Computed values

We ran rev-vdW-DF2 on Ag2In2SeS3 (C2) and found that its ΔH$_{f}$ is -0.4 eV atom⁻¹.

We ran r2SCAN on AuLaO$_{3}$ (Pbcm) and found that its ΔH$_{f}$ is -2.1 eV atom⁻¹.

When Zn$_{3}$Sr$_{2}$Ge (Pmm2) is calculated with r2SCAN, the ΔH$_{f}$ is -0.4 eV atom⁻¹.

We ran r2SCAN+rVV10 on CaMgBi (I4/mmm) and found that its ΔH$_{f}$ is -0.7 eV atom⁻¹.

We ran r2SCAN on Y$_{3}$SiO (Pnma) and found that its ΔH$_{f}$ is -1.6 eV atom⁻¹.

When SrP (P-62m) is calculated with r2SCAN, the ΔH$_{f}$ is -1.3 eV atom⁻¹.

When VTi$_{4}$Ge$_{3}$ (I4/mcm) is calculated with r2SCAN, the ΔH$_{f}$ is -0.7 eV atom⁻¹.

We ran r2SCAN+rVV10 on Ag$_{2}$RbTe$_{2}$ (P2$_{1}$/m) and found that its ΔH$_{f}$ is -0.5 eV atom⁻¹.

We ran r2SCAN+rVV10 on Sb$_{3}$O$_{4}$Cl (P2/c) and found that its ΔH$_{f}$ is -1.4 eV atom⁻¹.

We ran r2SCAN on Cu$_{3}$Pt$_{2}$ (R-3m) and found that its ΔH$_{f}$ is -0.1 eV atom⁻¹.

When Sn$_{2}$Co$_{3}$Ti$_{2}$ (R3m) is calculated with r2SCAN, the ΔH$_{f}$ is -0.3 eV atom⁻¹.

We ran r2SCAN+rVV10 on LiInTeS (I212121) and found that its ΔH$_{f}$ is -0.9 eV atom⁻¹.

We ran r2SCAN on B2 AlFe (spin-restricted) and found that its ΔH$_{f}$ is -0.1 eV atom⁻¹. Experimentally, AlFe (B2, Pm-3m) has a formation enthalpy of -50 kJ/mol.

We ran HSE06+D3 on Li$_{3}$Sb (P6$_{3}$/mmc) and found that its ΔH$_{f}$ is -0.8 eV atom⁻¹.

We ran HSE06 on CdO (P6$_{3}$/mmc) and found that its ΔH$_{f}$ is -1.0 eV atom⁻¹. In the lab, CdO (NaCl structure, Fm-3m) shows a formation enthalpy of -61 kcal/mol.

When CrNaRbO$_{4}$ (P31c) is calculated with r2SCAN, the ΔH$_{f}$ is -2.1 eV atom⁻¹.

When Bi$_{4}$GeS$_{4}$ (P-3m1) is calculated with r2SCAN+D4, the ΔH$_{f}$ is -0.2 eV atom⁻¹.

When normal spinel In$_{2}$MgO$_{4}$ is calculated with r2SCAN, the ΔH$_{f}$ is -2.1 eV atom⁻¹.

When Tm2Te5 (Cmcm) is calculated with r2SCAN+rVV10, the ΔH$_{f}$ is -1.1 eV atom⁻¹.

We ran HSE06 on ordered Mg$_{0.5}$Hg$_{0.25}$Zn$_{0.25}$S (I-42m) and found that its ΔH$_{f}$ is -1.1 eV atom⁻¹.

When Zr$_{2}$B (R-3m) is calculated with r2SCAN, the ΔH$_{f}$ is -0.5 eV atom⁻¹.

When ZnRh$_{3}$Sr$_{2}$ (R-3m) is calculated with r2SCAN, the ΔH$_{f}$ is -0.4 eV atom⁻¹.

We ran r2SCAN on Co$_{5}$Fe$_{12}$Y$_{2}$ (R-3m) and found that its ΔH$_{f}$ is 0.0 eV atom⁻¹.

We ran HSE06 on Mo$_{4}$O$_{11}$ (Pnma) and found that its ΔH$_{f}$ is -1.9 eV atom⁻¹. As measured, Mo4O11 (mP60, P21/c) has a formation enthalpy of -2834 kJ/mol (single crystal, 298.15 K, derived from peritectic phase equilibrium).